According to LDA, Co occupying Ni sites at a symmetric tilt boundary in CsCl-type NiAl (Σ = 5, boundary plane (310), tilt axis [001]) (solute coverage of 3.86 nm⁻²) (remark: the solute's site lies off the boundary plane; the functionals differ on the solute's moment) has a magnetic moment at the Co solute site of 0.12 μB. At the PBEsol level, Co at the Σ9 (111)/(-1-15)[1-10] asymmetric tilt grain boundary in fcc Cu (substitutional at Cu site, 1.0 solute atoms/nm²) (remark: a lower structure may exist; the solute's site lies off the boundary plane) shows a magnetic moment at the Co solute site of 1.28 μB. According to PBEsol, the Co-decorated (10-12)[1-210] symmetric tilt grain boundary in hcp Ru (substitutional at Ru site, 2.92 solute atoms/nm²) (remark: the functionals differ on the solute's moment) has a magnetic moment at the Co solute site of 0.00 μB. At the LDA level, the Co-decorated Σ9 (114)[1-10] symmetric tilt grain boundary in bcc W (substitutional at W site, 2.35 solute atoms/nm²) (remark: the functionals differ on the solute's moment) shows a magnetic moment at the Co solute site of 0.00 μB. According to LDA, Co occupying Al sites at a symmetric tilt boundary in CsCl-type RuAl (Σ = 5, boundary plane (310), tilt axis [001]) (solute coverage of 3.55 nm⁻²) has a magnetic moment at the Co solute site of 0.96 μB.